Computed values

formula & space group & method & result \\
\hline
Sr3NiScO6 & C2/c & r2SCAN+U & RMS atomic displacement (Sc, a axis, 298 K) 0.061 Å; u$_{rms}$(Sc) along b at 298 K 0.068 Å; Sc c-axis RMS displacement at 298 K 0.064 Å; RMS atomic displacement (O, a axis, 298 K) 0.078 Å; u$_{rms}$(O) along b at 298 K 0.083 Å; O c-axis RMS displacement at 298 K 0.080 Å \\
ZnGe(PO$_4$)$_2$ & C2/m & DFT (r2SCAN) & RMS atomic displacement (P, a axis, 298 K) 0.060 Å; u$_{rms}$(P) along b at 298 K 0.057 Å; P c-axis RMS displacement at 298 K 0.066 Å; RMS atomic displacement (O, a axis, 298 K) 0.078 Å; u$_{rms}$(O) along b at 298 K 0.078 Å; O c-axis RMS displacement at 298 K 0.080 Å \\
Zn$_2$(SO$_3$)(SO$_4$) & P-1 & DFT (r2SCAN) & RMS atomic displacement (Zn, a axis, 298 K) 0.110 Å; u$_{rms}$(Zn) along b at 298 K 0.096 Å; Zn c-axis RMS displacement at 298 K 0.094 Å; RMS atomic displacement (S, a axis, 298 K) 0.094 Å; u$_{rms}$(S) along b at 298 K 0.093 Å; S c-axis RMS displacement at 298 K 0.084 Å \\
zirconium nickel phosphide (ZrNi$_4$P$_2$) & P4$_2$/mnm & DFT (r2SCAN) & Zr c-axis RMS displacement at 298 K 0.064 Å; rms thermal displacement of Zr atoms normal to the c axis at 298 K 0.066 Å; Ni c-axis RMS displacement at 298 K 0.069 Å; rms thermal displacement of Ni atoms normal to the c axis at 298 K 0.071 Å; P c-axis RMS displacement at 298 K 0.059 Å; rms thermal displacement of P atoms normal to the c axis at 298 K 0.068 Å \\